| Formula | Symmetry | Theory | Average Bader volume per Cs atom [Å³] | Average Bader volume per La atom [Å³] | Average Bader volume per Ti atom [Å³] | Average Bader volume per O atom [Å³] |
|---|---|---|---|---|---|---|
| Cs₂La₂Ti₃O₁₀ | Fmm2 | r2SCAN | 31.8 | 17.6 | 6.8 | 12.9 |